First-principles data

BCl3 (space group P63/m), scheme: MBD, parts: molecules by HSE06+MBD → MBD-corrected HSE06 lattice energy E_latt 28.1 kJ/mol